[PET-OMAD-S (machine-learned potential)] ordered AlAs0.5P0.5 (R3m, #160): energy of formation = -0.5 eV/atom
[DFT-PBE] BaCu2As2 (C2/m): mean distance from the Cu site to its 4 nearest neighbours = 2.500 Å